Computed values

formula	space group	case	method	remark	result
one Nb atom on free-standing monolayer 1H-MoS2 with O substituting both S atoms of one column	-	at the highest point of the minimum-energy path through the sheet	r2SCAN+rVV10	-	vertical distance from the sheet midplane 0.84 Å; electrons lost by Nb according to Bader charge analysis 1.68 e; Hirshfeld spin moment of Nb 0.16 μB; total magnetization 1 μB; shortest niobium–oxygen distance 1.94 Å; shortest niobium–sulfur distance 2.46 Å
monoclinic hafnium dioxide	-	complex of a substitutional In impurity at the Hf site and a substitutional N impurity at the O site, charge +1, spin 1/2, on the O site with 3 Hf at a mean 2.08 Å, about C1 symmetry, nucleus: Hf with 7 O at 2.05 to 2.27 Å, 3.08 Å from the atom with the most spin	HSE06	the isotropic part lacks core polarization	isotropic component of the ¹⁷⁷Hf hyperfine tensor 16.5 MHz; axial part (A∥ − A_iso)/2 of the ¹⁷⁷Hf hyperfine tensor 1.49 MHz
excess oxygen atom in a-ZrB2	-	single model, transition state limiting the easiest long-range path, neighbours B (1.49 Å), Zr (2.08 Å), Zr (2.11 Å), Zr (2.15 Å), ZPE not included	PBEsol on rescaled r2SCAN geometries	not checked against measurements; a most stable site has a host atom moved to another place, and a lower one may have been missed; for H in metallic glasses such barriers are mostly above the measured ones; a learned potential made the glass	diffusion energy barrier 2.55 eV
bare monoclinic ZrO2(-111)	-	C atom (bonded to 2 H, C and Al; C-C 1.54 Å, C-Al 2.00 Å) of intact adsorbed AlEt3, coverage 0.75 per nm²	r2SCAN ΔSCF on r2SCAN+rVV10 geometries	not checked against measurements	C 1s core-level shift vs. C bonded to 2 H, C and Al in gas-phase Al(C2H5)3 -0.92 eV; ΔEIS(C 1s) relative to C bonded to 2 H, C and Al in gaseous AlEt3 0.28 eV; ΔBE_FS of C 1s relative to C bonded to 2 H, C and Al in gaseous TEAl -1.20 eV
antiparallel bilayer of H-WTe2 on ZrS2 sliding from AbC AcA to AbC BaB stacking	-	registry given bottom first, anions in caps, strained to a shared lattice constant a	rev-vdW-DF2	not checked against measurements	cell parameter a 3.589 Å
NbSi2 (niobium disilicide)	P6222	unsupported 2.2-nm-thick nanosheet with (0001) faces, made, 10-layer slab	RPBE on rescaled r2SCAN geometries	this method missed its lab check on elements' work functions	electron work function 3.93 eV
shorted capacitor of polar (Pca21) Hf0.5Zr0.5O2 (001) on Ti-ended TiN(111) and under RuAl(110)	-	8 cation planes thick, ordered alloy, rock-salt TiN and CsCl-type RuAl strained to fit the film, abrupt single-domain model, polarization counted from cubic fluorite, polarized toward the top interface, at the interface that the polarization points away from	r2SCAN+rVV10	not checked against measurements	area-normalised count of contacts from film hafnium to electrode titanium 13.9 per nm²; length of the shortest contact between hafnium in the film and titanium in the electrode 2.96 Å; average Hf–Ti contact length (Hf in the film, Ti in the electrode) 3.48 Å
SnF4(001)	-	ligand transfer F* + GeCl4 → Cl* + GeFCl3, which hands Cl to a top Sn atom (originally bonded to 6 F), 1.65 nm² supercell	transition-state theory on ωB97M-V//r2SCAN+rVV10	r2SCAN+rVV10 missed its lab check on barriers	log10 of the rate per vacant site in s⁻¹ for barrier crossing from the gas phase, 1 Torr and 150 °C -7.6; log10 of the rate per vacant site in s⁻¹ for barrier crossing from the gas phase, 1 Torr and 250 °C -6.1; log10 of the rate per vacant site in s⁻¹ for barrier crossing from the gas phase, 1 Torr and 350 °C -5.0; log10(k/s⁻¹) from the adsorbed state at 150 °C -0.3; log10(k/s⁻¹) from the adsorbed state at 250 °C 2.0; log10(k/s⁻¹) from the adsorbed state at 350 °C 3.5
hydroxylated bixbyite In2O3(111), with 3.4 bridging OH per nm²	-	Ti atom (in C6H18N3Ti; bonded to 3 N, and to O of the surface) of the adsorbed product of the step O-H* + Ti(NMe2)4 → O-Ti(NMe2)3* + HNMe2, coverage 0.56 per nm²	PBEsol ΔSCF on r2SCAN+rVV10 geometries	its lab check passed, but had no case like this; its calibration, in a metal, may not carry over; the product may have lower forms; less sure for a transition metal in a compound	BE(Ti 2p3/2) relative to E_vac of the surface prior to adsorption (single-line experimental calibration) 460.20 eV
Co(CO)4(ads) → Co(CO)3(ads) + CO(ads) on the Si-terminated (111) surface of CoSi2 at a CH3 precoverage of 5.4 nm⁻²	-	supercell area of 1.12 nm²	RPBE//rev-vdW-DF2	the surface itself rearranges; any barrier to entering the layer is left out; only an estimate, as no saddle converged	saddle-point energy with respect to the gaseous reactant 0.17 eV
single H atom trapped in an O vacancy in low-density amorphous InGaZnO4 (4.75 g cm⁻³)	-	charge -1, H coordinated to Ga at 1.57 Å, nearest-neighbour O of H at 2.56 Å	r2SCAN	a learned potential made the glass; this method's wavenumbers just missed their lab check	highest harmonic vibrational frequency of H 1891 cm^-1; net charge on H by Bader partitioning -0.44 e
the reaction SiH2I2* → SiHI2* + H* on Si-terminated C54-TiSi2(111) precovered with 4.4 CH3CH(CH3)O per nm²	-	1.36 nm² cell	r2SCAN+rVV10//rev-vdW-DF2	the same calculation in rev-vdW-DF2 missed its lab check on clean surfaces' barriers; the surface itself rearranges; the layer rearranges into a lower form than its reference; an adsorbed state may be short-lived; the layer has a lower arrangement that the search missed; counts from the reactant's rearranged layer; the top may be too high, as its layer is in a higher form than the reactant's; the search may have missed a lower arrangement of the layer	energy barrier for the surface reaction from the adsorbed initial state 2.28 eV